formula  case  theory  remark  E_b to the domain wall (positive if attractive) [eV]
(Y_Hf, V_O) defect pair at the 180° domain wall parallel to (010) in the polar orthorhombic Pca2₁ phase of HfO2  with the tetragonal pattern reversed and the polar layers in register, which is locally Pbca, charge +1, defect at (0, 0, 0) and (0.25, -0.25, -0.25) of the non-polar parent's cell, 3-fold O site, one defect per 53 Å² of wall  HSE06 on r2SCAN+rVV10 geometries  not checked against measurements; the defect partly reverses its neighbours; the defect changes its form as the wall passes; a layer can be half reversed, so the wall's places are only nominal; uncorrected for its images' field, which can attract the wall  -0.058